Computed values

Q: What does r2SCAN+rVV10 give for the ligand transfer F* + TiCl4 → Cl* + TiFCl3, which hands Cl to a top Sn atom (originally bonded to 6 F; already with 2 Cl in place of as many F) on SnF4 (001) (1.65 nm² cell)?
A: The chlorine-tin distance in the transition-state geometry, for the bond that forms is 2.46 angstrom, the titanium-fluorine distance in the transition-state geometry, for the bond that forms is 2.14 angstrom, the r(Ti-Cl) at the TS, bond broken is 2.93 angstrom, the F-Sn interatomic distance at the saddle point, shorter of two bonds the reaction breaks is 2.03 angstrom, the F-Sn interatomic distance at the saddle point, longer of two bonds the reaction breaks is 3.37 angstrom and the lower limit of the imaginary vibrational frequency at the transition state is 59 1/cm.